Simulation summary

When a hexagonal wurtzite Al₀.₆₇Sc₀.₃₃N(0001) slab between the Al-terminated (001) surfaces of two CoAl electrodes shorted together (t = 8 cation layers, ordered zigzag chains of minority cations, CoAl (CsCl type) strained to film, monodomain, abrupt interfaces) is calculated with r²SCAN+rVV10 (remark: not checked against measurements), the lower principal strain of the electrode to fit the film (positive if tensile) is 0.1 % and the higher principal strain of the electrode to fit the film (positive if tensile) is 4.5 %. When a shorted capacitor of tetragonal (P4mm) BaTiO3 (001) between Rh-ended RhAl(001) electrodes (17 cation planes thick, ending in TiO2, CsCl-type RhAl strained to fit the film, abrupt single-domain model) is calculated with r²SCAN+rVV10 (remark: not checked against measurements), the lower principal strain of the electrode to fit the film (positive if tensile) is -5.7 % and the higher principal strain of the electrode to fit the film (positive if tensile) is -5.7 %. We ran r²SCAN+rVV10 on a short-circuited SrRuO₃/PbTiO₃/SrRuO₃ (001) capacitor with a tetragonal P4mm film and SrO-terminated electrodes (film: 13 cation layers, termination: TiO₂, electrodes: SrRuO₃ (cubic perovskite) strained to the film, model: abrupt single-domain) (remark: not checked against measurements) and found that its lower principal strain of the electrode to fit the film (positive if tensile) is -1.0 % and its higher principal strain of the electrode to fit the film (positive if tensile) is -1.0 %. We ran r²SCAN+rVV10 on a Pca2_1 Hf₀.₅Zr₀.₅O₂(001) ferroelectric capacitor with Ta(001) electrodes under short-circuit boundary conditions (8 cation monolayers, no alloy disorder, single-domain state, abrupt contacts to bcc Ta strained onto the film, P defined relative to centrosymmetric cubic fluorite) (remark: not checked against measurements) and found that its lower principal strain of the electrode to fit the film (positive if tensile) is -3.3 % and its higher principal strain of the electrode to fit the film (positive if tensile) is 0.7 %. When an orthorhombic (Pca2_1) HfO₂(001) ferroelectric capacitor with Ta-terminated TaN(111) electrodes at zero bias (d = 8 cation planes, B1-phase TaN strained to be commensurate with the film, one domain, abrupt junctions, P referred to the cubic fluorite parent phase) is calculated with r²SCAN+rVV10 (remark: not checked against measurements), the lower principal strain of the electrode to fit the film (positive if tensile) is -3.1 % and the higher principal strain of the electrode to fit the film (positive if tensile) is -2.8 %. We ran r²SCAN+rVV10 on a metal-ferroelectric-metal stack of (001)-oriented P4mm PbTiO₃ and Pt(001) electrodes at zero bias (abrupt interfaces, fcc Pt metal strained to match a single-domain, PbO-terminated film of 17 cation planes, biaxial film strain -2%) (remark: not checked against measurements) and found that its lower principal strain of the electrode to fit the film (positive if tensile) is -3.4 % and its higher principal strain of the electrode to fit the film (positive if tensile) is -3.4 %. We ran r²SCAN+rVV10 on a hexagonal wurtzite AlN(0001) slab between the C-terminated (111) surfaces of two TiC electrodes shorted together (8 cation layers, mismatch taken up by straining the rock-salt TiC, abrupt interfaces, no domain walls) (remark: not checked against measurements) and found that its lower principal strain of the electrode to fit the film (positive if tensile) is 1.5 % and its higher principal strain of the electrode to fit the film (positive if tensile) is 1.5 %. When a shorted capacitor of wurtzite Al0.67Sc0.33N (0001) between Ru(0001) electrodes (8 cation planes thick, ordered alloy with zigzag chains of the rarer cation, hcp Ru strained to fit the film, abrupt single-domain model) is calculated with r²SCAN+rVV10 (remark: not checked against measurements), the lower principal strain of the electrode to fit the film (positive if tensile) is 0.3 % and the higher principal strain of the electrode to fit the film (positive if tensile) is 0.8 %. We ran r²SCAN+rVV10 on the NiSi₂(111)/Pca2_1-ZrO₂(111)/NiSi₂(111) junction in short circuit with Si termination of both electrodes (ferroelectric: 6 cation layers, single domain, electrodes: fluorite-type NiSi₂ strained to the ferroelectric, interfaces: abrupt, polarization reference: cubic fluorite) (remark: not checked against measurements) and found that its lower principal strain of the electrode to fit the film (positive if tensile) is -5.6 % and its higher principal strain of the electrode to fit the film (positive if tensile) is -3.1 %. We ran r²SCAN+rVV10 on the Ta(110)/w-Al₀.₆₇Sc₀.₃₃N(0001)/Ta(110) capacitor in short circuit (8 cation planes thick, ordered alloy with zigzag chains of the rarer cation, bcc Ta strained to fit the film, single domain) (remark: not checked against measurements) and found that its lower principal strain of the electrode to fit the film (positive if tensile) is 2.8 % and its higher principal strain of the electrode to fit the film (positive if tensile) is 5.2 %. We ran r²SCAN+rVV10 on a shorted GaN thin-film capacitor (wurtzite structure, (0001) orientation) with MoN(0001) electrodes terminated by nitrogen (8 cation layers thick, NiAs-type MoN strained to match the film, abrupt interfaces, single domain) (remark: not checked against measurements) and found that its lower principal strain of the electrode to fit the film (positive if tensile) is -3.4 % and its higher principal strain of the electrode to fit the film (positive if tensile) is -3.4 %. We ran r²SCAN+rVV10 on a shorted capacitor of polar (Pca21) Hf0.5Zr0.5O2 (001) between Cu(110) electrodes (8 cation planes thick, ordered alloy, fcc Cu strained to fit the film, abrupt single-domain model, polarization counted from cubic fluorite) (remark: not checked against measurements) and found that its lower principal strain of the electrode to fit the film (positive if tensile) is -2.0 % and its higher principal strain of the electrode to fit the film (positive if tensile) is -0.2 %. When a short-circuited LaNiO₃/PbZr₀.₅Ti₀.₅O₃/LaNiO₃ (001) capacitor with a tetragonal P4mm film and NiO₂-terminated electrodes (17 cation planes thick, ending in PbO, ordered alloy, cubic perovskite LaNiO3 strained to fit the film, abrupt single-domain model) is calculated with r²SCAN+rVV10 (remark: not checked against measurements), the lower principal strain of the electrode to fit the film (positive if tensile) is 5.1 % and the higher principal strain of the electrode to fit the film (positive if tensile) is 5.1 %. When an orthorhombic (Pca2_1) ZrO₂(001) ferroelectric capacitor with W-terminated WN(0001) electrodes at zero bias (8 cation monolayers, single-domain state, abrupt contacts to NiAs-type WN strained onto the film, P defined relative to centrosymmetric cubic fluorite) is calculated with r²SCAN+rVV10 (remark: not checked against measurements), the lower principal strain of the electrode to fit the film (positive if tensile) is -6.8 % and the higher principal strain of the electrode to fit the film (positive if tensile) is 3.3 %. We ran r²SCAN+rVV10 on an MFM capacitor of tetragonal (P4mm) BaTiO₃ (001) with its TiN(001) top and bottom electrodes shorted (17 cation planes thick, ending in BaO, rock-salt TiN strained to fit the film, abrupt single-domain model) (remark: not checked against measurements) and found that its lower principal strain of the electrode to fit the film (positive if tensile) is -6.1 % and its higher principal strain of the electrode to fit the film (positive if tensile) is -6.1 %. We ran r²SCAN+rVV10 on a metal-ferroelectric-metal stack of (001)-oriented P4mm BaTiO₃ and Pt(001) electrodes at zero bias (9 cation planes thick, ending in BaO, fcc Pt strained to fit the film, abrupt single-domain model) (remark: not checked against measurements) and found that its lower principal strain of the electrode to fit the film (positive if tensile) is 0.8 % and its higher principal strain of the electrode to fit the film (positive if tensile) is 0.8 %. When an orthorhombic (Pca2_1) ZrO₂(001) ferroelectric capacitor with O-terminated RuO₂(100) electrodes at zero bias (8 cation planes thick, rutile RuO2 strained to fit the film, abrupt single-domain model, polarization counted from cubic fluorite) is calculated with r²SCAN+rVV10 (remark: not checked against measurements), the lower principal strain of the electrode to fit the film (positive if tensile) is -3.5 % and the higher principal strain of the electrode to fit the film (positive if tensile) is -0.8 %. When a shorted capacitor of polar (Pca21) Hf0.5Zr0.5O2 (001) between Ir(111) electrodes (8 cation planes thick, ordered alloy, fcc Ir strained to fit the film, abrupt single-domain model, polarization counted from cubic fluorite) is calculated with r²SCAN+rVV10 (remark: not checked against measurements), the lower principal strain of the electrode to fit the film (positive if tensile) is -6.7 % and the higher principal strain of the electrode to fit the film (positive if tensile) is 1.9 %. We ran r²SCAN+rVV10 on an orthorhombic (Pca2_1) ZrO₂(001) ferroelectric capacitor with C-terminated TaC(111) electrodes at zero bias (d = 8 cation planes, B1-phase TaC strained to be commensurate with the film, one domain, abrupt junctions, P referred to the cubic fluorite parent phase) (remark: not checked against measurements) and found that its lower principal strain of the electrode to fit the film (positive if tensile) is -3.6 % and its higher principal strain of the electrode to fit the film (positive if tensile) is -3.4 %. When a short-circuited metal-ferroelectric-metal capacitor with (001)-oriented Pca21 Hf₀.₅Zr₀.₅O₂ and RuAl(110) electrodes (8-cation-layer film, cation-ordered, RuAl electrodes (CsCl structure) strained to the film's lattice, monodomain, sharp interfaces, polarization referenced to the cubic fluorite phase) is calculated with r²SCAN+rVV10 (remark: not checked against measurements), the lower principal strain of the electrode to fit the film (positive if tensile) is 1.6 % and the higher principal strain of the electrode to fit the film (positive if tensile) is 3.4 %. When the Pt(111)/w-ZnO(0001)/Pt(111) capacitor in short circuit (8-cation-layer film, fcc Pt electrodes strained to the film's lattice, monodomain, sharp interfaces) is calculated with r²SCAN+rVV10 (remark: not checked against measurements), the lower principal strain of the electrode to fit the film (positive if tensile) is 0.4 % and the higher principal strain of the electrode to fit the film (positive if tensile) is 0.4 %. We ran r²SCAN+rVV10 on a shorted capacitor of wurtzite Al0.75Sc0.25N (0001) between Ta-ended TaC(111) electrodes (8 cation planes thick, ordered alloy with zigzag chains of the rarer cation, rock-salt TaC strained to fit the film, abrupt single-domain model) (remark: not checked against measurements) and found that its lower principal strain of the electrode to fit the film (positive if tensile) is 1.9 % and its higher principal strain of the electrode to fit the film (positive if tensile) is 2.5 %. When a shorted capacitor of tetragonal (P4mm) BaTiO3 (001) between RuO2-ended SrRuO3(001) electrodes (17 cation planes thick, ending in BaO, at -2% biaxial strain, cubic perovskite SrRuO3 strained to fit the film, abrupt single-domain model) is calculated with r²SCAN+rVV10 (remark: not checked against measurements), the lower principal strain of the electrode to fit the film (positive if tensile) is -0.9 % and the higher principal strain of the electrode to fit the film (positive if tensile) is -0.9 %. When an orthorhombic (Pca2_1) Hf₀.₅Zr₀.₅O₂(001) ferroelectric capacitor with V-terminated VN(111) electrodes at zero bias (single-domain ordered-alloy slab with 8 cation planes, rock-salt-structured VN strained to match it, abrupt contacts, P = 0 for cubic fluorite) is calculated with r²SCAN+rVV10 (remark: not checked against measurements), the lower principal strain of the electrode to fit the film (positive if tensile) is 4.3 % and the higher principal strain of the electrode to fit the film (positive if tensile) is 4.5 %. We ran r²SCAN+rVV10 on a hexagonal wurtzite GaN(0001) slab between the Ti-terminated (111) surfaces of two TiC electrodes shorted together (8 cation layers, mismatch taken up by straining the rock-salt TiC, abrupt interfaces, no domain walls) (remark: not checked against measurements) and found that its lower principal strain of the electrode to fit the film (positive if tensile) is 4.2 % and its higher principal strain of the electrode to fit the film (positive if tensile) is 4.2 %. We ran r²SCAN+rVV10 on an orthorhombic (Pca2_1) Hf₀.₅Zr₀.₅O₂(001) ferroelectric capacitor with Ta-terminated TaN(111) electrodes at zero bias (single-domain ordered-alloy slab with 6 cation planes, rock-salt-structured TaN strained to match it, abrupt contacts, P = 0 for cubic fluorite) (remark: not checked against measurements) and found that its lower principal strain of the electrode to fit the film (positive if tensile) is -2.6 % and its higher principal strain of the electrode to fit the film (positive if tensile) is -2.4 %. When (0001)-oriented wurtzite AlN between short-circuited (110)-oriented CoSi₂ electrodes (8 cation monolayers, fluorite-structured CoSi₂ epitaxially strained to the film, atomically sharp interfaces, single domain) is calculated with r²SCAN+rVV10 (remark: not checked against measurements), the lower principal strain of the electrode to fit the film (positive if tensile) is 1.2 % and the higher principal strain of the electrode to fit the film (positive if tensile) is 3.3 %. When (0001)-oriented wurtzite AlN between short-circuited (110)-oriented NbN electrodes (8 cation layers, mismatch taken up by straining the rock-salt NbN, abrupt interfaces, no domain walls) is calculated with r²SCAN+rVV10 (remark: not checked against measurements), the lower principal strain of the electrode to fit the film (positive if tensile) is -0.4 % and the higher principal strain of the electrode to fit the film (positive if tensile) is 1.7 %. When a Pca2_1 ZrO₂(111) ferroelectric capacitor with Ni(111) electrodes under short-circuit boundary conditions (thickness 6 cation planes, fcc-Ni strained in plane to the ferroelectric, atomically sharp interfaces, monodomain, polarization with respect to the cubic fluorite phase) is calculated with r²SCAN+rVV10 (remark: not checked against measurements), the lower principal strain of the electrode to fit the film (positive if tensile) is -2.6 % and the higher principal strain of the electrode to fit the film (positive if tensile) is 0.0 %. We ran r²SCAN+rVV10 on a metal-ferroelectric-metal stack of (001)-oriented P4mm PbTiO₃ and Al(001) electrodes at zero bias (17 cation planes thick, ending in TiO2, fcc Al strained to fit the film, abrupt single-domain model) (remark: not checked against measurements) and found that its lower principal strain of the electrode to fit the film (positive if tensile) is -2.6 % and its higher principal strain of the electrode to fit the film (positive if tensile) is -2.6 %. We ran r²SCAN+rVV10 on a ferroelectric Pca2_1 Hf₀.₅Zr₀.₅O₂(001) film sandwiched between W(110) electrodes under short-circuit conditions (8 cation planes thick, ordered alloy, bcc W strained to fit the film, single domain, polarization counted from cubic fluorite) (remark: not checked against measurements) and found that its lower principal strain of the electrode to fit the film (positive if tensile) is 0.3 % and its higher principal strain of the electrode to fit the film (positive if tensile) is 2.1 %. When a metal-ferroelectric-metal stack of (001)-oriented P4mm PbZr₀.₅Ti₀.₅O₃ and Al(001) electrodes at zero bias (17 cation planes thick, ending in PbO, ordered alloy, fcc Al strained to fit the film, abrupt single-domain model) is calculated with r²SCAN+rVV10 (remark: not checked against measurements), the lower principal strain of the electrode to fit the film (positive if tensile) is 0.1 % and the higher principal strain of the electrode to fit the film (positive if tensile) is 0.1 %.